First-principles data

Q: What does r2SCAN+rVV10 give for non-crystalline 59HfO2–35ZrO2–6BaO (mol%) (remark: a learned potential made the glass; this method failed its lab check; its conductivities tend to be low)?
A: The Allen-Feldman thermal conductivity at 300 K is 0.826 W/(m K) and the thermal diffusivity at 300 K is 0.335 mm²/s.

Task: estimate the r2SCAN+rVV10 result for non-crystalline As29Ge15S46Te10 (remark: a learned potential made the glass; this method failed its lab check; its conductivities tend to be low).
Answer: Allen-Feldman thermal conductivity at 300 K 0.166 W/(m K) and thermal diffusivity at 300 K 0.124 mm²/s

Q: What does r2SCAN+rVV10 give for non-crystalline Si0.67Al0.33O0.485N0.9 (remark: a learned potential made the glass; this method failed its lab check; its conductivities tend to be low)?
A: The Allen-Feldman thermal conductivity at 300 K is 1.35 W/(m K) and the thermal diffusivity at 300 K is 0.624 mm²/s.

Q: What does r2SCAN+rVV10 give for non-crystalline As5S50Te45 (remark: a learned potential made the glass; this method failed its lab check; its conductivities tend to be low)?
A: The Allen-Feldman thermal conductivity at 300 K is 0.144 W/(m K) and the thermal diffusivity at 300 K is 0.114 mm²/s.

Task: estimate the r2SCAN+rVV10 result for amorphous Zn66In29Si5 oxide (remark: a learned potential made the glass; this method failed its lab check; its conductivities tend to be low).
Answer: Allen-Feldman thermal conductivity at 300 K 0.730 W/(m K) and thermal diffusivity at 300 K 0.278 mm²/s

Q: What does r2SCAN+rVV10 give for amorphous Sn63In24Ga13 oxide (remark: a learned potential made the glass; this method failed its lab check; its conductivities tend to be low)?
A: The Allen-Feldman thermal conductivity at 300 K is 0.794 W/(m K) and the thermal diffusivity at 300 K is 0.325 mm²/s.

Task: estimate the r2SCAN+rVV10 result for non-crystalline 39.9Ta2O5–60.1ZrO2 (mol%) (remark: a learned potential made the glass; this method failed its lab check; its conductivities tend to be low).
Answer: Allen-Feldman thermal conductivity at 300 K 0.834 W/(m K) and thermal diffusivity at 300 K 0.350 mm²/s

Q: What does r2SCAN+rVV10 give for non-crystalline B78Si13H9 (1.985 g/cm3) (remark: a learned potential made the glass; this method failed its lab check; its conductivities tend to be low)?
A: The Allen-Feldman thermal conductivity at 300 K is 0.838 W/(m K) and the thermal diffusivity at 300 K is 0.391 mm²/s.

Q: What does r2SCAN+rVV10 give for non-crystalline 62Ga2O3-38In2O3 (mol%) (remark: a learned potential made the glass; this method failed its lab check; its conductivities tend to be low)?
A: The Allen-Feldman thermal conductivity at 300 K is 0.808 W/(m K) and the thermal diffusivity at 300 K is 0.319 mm²/s.

Q: What does r2SCAN+rVV10 give for amorphous As21In17Se53Te9 (remark: a learned potential made the glass; this method failed its lab check; its conductivities tend to be low)?
A: The Allen-Feldman thermal conductivity at 300 K is 0.163 W/(m K) and the thermal diffusivity at 300 K is 0.118 mm²/s.

Task: estimate the r2SCAN+rVV10 result for non-crystalline 94SiO2-6GeO2 (mol%) (remark: a learned potential made the glass; the cells have voids; this method failed its lab check; its conductivities tend to be low).
Answer: Allen-Feldman thermal conductivity at 300 K 0.898 W/(m K) and thermal diffusivity at 300 K 0.557 mm²/s

Q: What does r2SCAN+rVV10 give for amorphous Ge2As3Se5 (remark: a learned potential made the glass; this method failed its lab check; its conductivities tend to be low)?
A: The Allen-Feldman thermal conductivity at 300 K is 0.152 W/(m K) and the thermal diffusivity at 300 K is 0.113 mm²/s.

Task: estimate the r2SCAN+rVV10 result for non-crystalline Ge18Te44Se38 (remark: a learned potential made the glass; this method failed its lab check; its conductivities tend to be low).
Answer: Allen-Feldman thermal conductivity at 300 K 0.128 W/(m K) and thermal diffusivity at 300 K 0.107 mm²/s

Task: estimate the r2SCAN+rVV10 result for non-crystalline Sb6Se94 (remark: a learned potential made the glass; this method failed its lab check; its conductivities tend to be low).
Answer: Allen-Feldman thermal conductivity at 300 K 0.135 W/(m K) and thermal diffusivity at 300 K 0.105 mm²/s

Q: What does r2SCAN+rVV10 give for non-crystalline 56ZnO–29.7MgO–10.3Al2O3–4Ga2O3 (mol%) (remark: a learned potential made the glass; this method failed its lab check; its conductivities tend to be low)?
A: The Allen-Feldman thermal conductivity at 300 K is 0.906 W/(m K) and the thermal diffusivity at 300 K is 0.340 mm²/s.

Task: estimate the r2SCAN+rVV10 result for non-crystalline Ga9Se91 (remark: a learned potential made the glass; this method failed its lab check; its conductivities tend to be low).
Answer: Allen-Feldman thermal conductivity at 300 K 0.139 W/(m K) and thermal diffusivity at 300 K 0.106 mm²/s

Q: What does r2SCAN+rVV10 give for non-crystalline Sb28Ge22Si20Te30 (remark: a learned potential made the glass; this method failed its lab check; its conductivities tend to be low)?
A: The Allen-Feldman thermal conductivity at 300 K is 0.156 W/(m K) and the thermal diffusivity at 300 K is 0.120 mm²/s.

Task: estimate the r2SCAN+rVV10 result for non-crystalline 58.7In2O3-41.3SnO2 (mol%) (remark: a learned potential made the glass; this method failed its lab check; its conductivities tend to be low).
Answer: Allen-Feldman thermal conductivity at 300 K 0.775 W/(m K) and thermal diffusivity at 300 K 0.314 mm²/s

Q: What does r2SCAN+rVV10 give for non-crystalline AlO0.766N0.49 (remark: a learned potential made the glass; this method failed its lab check; its conductivities tend to be low)?
A: The Allen-Feldman thermal conductivity at 300 K is 1.53 W/(m K) and the thermal diffusivity at 300 K is 0.649 mm²/s.

Q: What does r2SCAN+rVV10 give for non-crystalline Ge29As22Sb19Te30 (remark: a learned potential made the glass; this method failed its lab check; its conductivities tend to be low)?
A: The Allen-Feldman thermal conductivity at 300 K is 0.161 W/(m K) and the thermal diffusivity at 300 K is 0.120 mm²/s.

Task: estimate the r2SCAN+rVV10 result for non-crystalline 47.1Ta2O5–52.9MgO (mol%) (remark: a learned potential made the glass; this method failed its lab check; its conductivities tend to be low).
Answer: Allen-Feldman thermal conductivity at 300 K 0.776 W/(m K) and thermal diffusivity at 300 K 0.325 mm²/s

Task: estimate the r2SCAN+rVV10 result for non-crystalline 82.4SiO2–17.6Na2O (mol%) (remark: a learned potential made the glass; this method failed its lab check; its conductivities tend to be low).
Answer: Allen-Feldman thermal conductivity at 300 K 0.823 W/(m K) and thermal diffusivity at 300 K 0.447 mm²/s

Task: estimate the r2SCAN+rVV10 result for non-crystalline Sb39Se40Te21 (remark: a learned potential made the glass; this method failed its lab check; its conductivities tend to be low).
Answer: Allen-Feldman thermal conductivity at 300 K 0.174 W/(m K) and thermal diffusivity at 300 K 0.139 mm²/s

Task: estimate the r2SCAN+rVV10 result for non-crystalline 55Al2O3–45HfO2 (mol%) (remark: a learned potential made the glass; this method failed its lab check; its conductivities tend to be low).
Answer: Allen-Feldman thermal conductivity at 300 K 1.03 W/(m K) and thermal diffusivity at 300 K 0.411 mm²/s